Computed values

Q: What does r2SCAN give for Cu6Zn5Ge (No. 10)?
A: The Ge 4p orbital occupancy per atom is 3.7 and the barycentre of the filled part of the Ge 4p band referenced to the Fermi energy is -4.44 eV.

Q: What does r2SCAN give for La3ScMg2 (No. 123)?
A: The cell volume per atom is 31.5 Å³/atom.

Q: What does HSE06 give for C2H6BaN4O5 (No. 14)?
A: The calculated band gap Eg is 5.90 eV.

Task: estimate the r2SCAN result for HfNiGa2 (No. 107).
Answer: shear elastic modulus 82.9 GPa, Young's modulus 210 GPa, Poisson's ratio (μ) 0.27, theoretical density 10.5 g/cm3, bulk modulus of elasticity 150 GPa and universal anisotropy index A^U 0.19

Q: What does r2SCAN give for Ba3Sc2(PO4)4 (No. 14)?
A: The Ba 5p orbital occupancy per atom is 5.9, the barycentre of the filled part of the Ba 5p band referenced to the valence band edge Ev is -10.33 eV, the Sc 3d orbital occupancy per atom is 1.1, the barycentre of the filled part of the Sc 3d band referenced to the valence band edge Ev is -3.25 eV, the P 3p orbital occupancy per atom is 1.0 and the barycentre of the filled part of the P 3p band referenced to the valence band edge Ev is -4.68 eV.

Q: What does r2SCAN+U give for Na2Ca2NpO6 (C2/m)?
A: The cell volume per atom is 14.9 Å³/atom.

Q: What does r2SCAN give for MoRh2Cu (No. 59)?
A: The stiffness coefficient c11 is 439 GPa, the stiffness coefficient c12 is 143 GPa, the stiffness coefficient c13 is 203 GPa, the stiffness coefficient c22 is 441 GPa, the stiffness coefficient c23 is 183 GPa and the stiffness coefficient c33 is 405 GPa.

Task: estimate the r2SCAN+rVV10 result for SbH4PO4F6 (C2/c).
Answer: cell volume per atom 11.0 Å³/atom

Q: What does r2SCAN+rVV10 give for Ag5Au2Te4 (No. 12)?
A: The average imaginary part of the interband relative permittivity (800–2500 nm) is 7.0.

Task: estimate the r2SCAN result for ScZnSi (No. 194).
Answer: formation energy -0.57 eV atom⁻¹

Task: estimate the r2SCAN result for CaAuGa3 (No. 63).
Answer: zz component of the Ca electric-field-gradient tensor in its principal axis system 1.93 ×10²¹ V/m², η of the EFG at Ca 0.01, magnitude of the Ca quadrupole coupling constant 1.90 MHz and highest-frequency Ca NQR line 0.407 MHz

Q: What does r2SCAN give for thallous formate (TlHCO2) (No. 52)?
A: The a-axis hole mass mh,a is 0.55 m0, the effective mass of holes in the b direction is 2.0 m0 and the hole effective mass along c is 6.7 m0.

Q: What does r2SCAN give for Cr5FeRh6 (Immm)?
A: The Cr 3d orbital occupancy per atom is 4.9, the barycentre of the filled part of the Cr 3d band referenced to the Fermi energy is -1.99 eV, the Fe 3d orbital occupancy per atom is 6.5, the barycentre of the filled part of the Fe 3d band referenced to the Fermi energy is -3.58 eV, the Rh 4d orbital occupancy per atom is 8.3 and the barycentre of the filled part of the Rh 4d band referenced to the Fermi energy is -2.85 eV.

Task: estimate the r2SCAN result for YAgAl (No. 12).
Answer: cell volume per atom 21.5 Å³/atom

Task: estimate the r2SCAN result for Ta3CS3 (No. 11).
Answer: zz component of the C electric-field-gradient tensor in its principal axis system 0.39 ×10²¹ V/m² and η of the EFG at C 0.45

Q: What does r2SCAN give for Cu4AgAu3 (I4/mmm)?
A: The Cu 3d orbital occupancy per atom is 9.8, the barycentre of the filled part of the Cu 3d band referenced to the Fermi energy is -2.53 eV, the Ag 4d orbital occupancy per atom is 9.8, the barycentre of the filled part of the Ag 4d band referenced to the Fermi energy is -5.12 eV, the Au 5d orbital occupancy per atom is 9.8 and the barycentre of the filled part of the Au 5d band referenced to the Fermi energy is -4.89 eV.

Q: What does r2SCAN give for AgCu2SiS4 (No. 121)?
A: The ε″ (interband, 3 eV) is 0.27 and the ε″ (interband, 5 eV) is 8.7.

Q: What does r2SCAN give for CoTeSe2 (No. 12)?
A: The L* (CIELAB colour) is 78, the a* is -5, the b* value is 4 and the CIELAB chroma is 6.

Task: estimate the r2SCAN result for L12 CoPd3.
Answer: saturation magnetisation μ_0M_s 0.64 T and spin polarization at the Fermi level -57 %
As measured, CoPd3 (phase not stated) has a saturation moment per atom of 0.85 μB (extrapolated to 0 K and infinite field, magnetic induction).

Q: What does r2SCAN give for NdZnPO (No. 166)?
A: The electron effective mass in the ab plane is 0.66 m0 and the electron mass parallel to the c-axis is 1.7 m0.

Task: estimate the r2SCAN+U result for α-PbCl2-type manganous fluoride.
Answer: average atomic basin volume of manganese from Bader analysis 9.7 Å³ and average atomic basin volume of fluorine from Bader analysis 11.3 Å³

Q: What does HSE06 give for C9H10ClFO2S (No. 2)?
A: The calculated smallest direct band-gap energy Eg,dir is 4.97 eV and the calculated Eg^SOC is 4.91 eV.

Q: What does r2SCAN give for HfNi15Al4 (No. 123)?
A: The Ni–Al nearest-neighbor distance is 2.48 Å, the first-neighbor distance r(Ni–Ni) is 2.48 Å and the Hf–Ni nearest-neighbor distance is 2.53 Å.

Q: What does r2SCAN+U give for axinite (Ca2FeAl2HSi4BO16)?
A: The effective mass of electrons at an angle of 4° to the crystallographic a axis is 12 m0 and the me* (4° from c*) is 47 m0.